Calculated properties

At the r2SCAN+rVV10 with independent particles and HSE06's gap, at 589 nm level, HgCdBe2S4 (I-42m) shows a birefringence at 589 nm (if below the direct band gap) of 0.121 and a n at 589 nm (for ħω < direct Eg) of 2.55. According to r2SCAN with independent particles and HSE06's gap, at 589 nm, calcite-type AlBO3 has a birefringence at 589 nm (if below the direct band gap) of 0.067 and a n at 589 nm (for ħω < direct Eg) of 1.72. According to r2SCAN with independent particles and HSE06's gap, at 589 nm, ZnAl10O16 (R3m) has a birefringence at 589 nm (if below the direct band gap) of 0.010 and a n at 589 nm (for ħω < direct Eg) of 1.71. According to r2SCAN with independent particles and HSE06's gap, at 589 nm, cubic Sc2O3 (#206) has a birefringence at 589 nm (if below the direct band gap) of 0.000 and a n at 589 nm (for ħω < direct Eg) of 2.01. According to r2SCAN+rVV10 with independent particles and HSE06's gap, at 589 nm, K2AgRhBr6 (P-3m1) has a birefringence at 589 nm (if below the direct band gap) of 0.030 and a n at 589 nm (for ħω < direct Eg) of 2.11. According to r2SCAN+U with independent particles and r2SCAN+U's gap, at 589 nm, NiAs2O4 (#135) has a birefringence at 589 nm (if below the direct band gap) of 0.108 and a n at 589 nm (for ħω < direct Eg) of 2.16. At the r2SCAN with independent particles and HSE06's gap, at 589 nm level, W2Ag3Na3O6F6 (#148) shows a birefringence at 589 nm (if below the direct band gap) of 0.174 and a n at 589 nm (for ħω < direct Eg) of 1.90. At the r2SCAN with independent particles and HSE06's gap, at 589 nm level, GaN shows a birefringence at 589 nm (if below the direct band gap) of 0.028 and a n at 589 nm (for ħω < direct Eg) of 2.29. According to r2SCAN+rVV10 with independent particles and HSE06's gap, at 589 nm, Mg2CaH6 (#123) has a birefringence at 589 nm (if below the direct band gap) of 0.066 and a n at 589 nm (for ħω < direct Eg) of 1.90. At the r2SCAN with independent particles and G0W0's gap, at 589 nm level, InGa3N4 (Pmn21) shows a birefringence at 589 nm (if below the direct band gap) of 0.029 and a n at 589 nm (for ħω < direct Eg) of 2.41. At the r2SCAN with independent particles and HSE06's gap, at 589 nm level, Ti2PbO6 (#12) shows a birefringence at 589 nm (if below the direct band gap) of 0.152 and a n at 589 nm (for ħω < direct Eg) of 2.51. At the r2SCAN+U with independent particles and r2SCAN+U's gap, at 589 nm level, W2Gd2O9 (#14) shows a birefringence at 589 nm (if below the direct band gap) of 0.145 and a n at 589 nm (for ħω < direct Eg) of 2.37.